Simulation summary

At the DFT (r2SCAN) level, manganese titanate-II (ε_biax = -2.25% in the (0001) plane) shows a net magnetization of 0.00 μB/atom. At the DFT-PBEsol level, PbV2SnO6 [Fm-3m] shows a net magnetization of 0.06 μB/atom.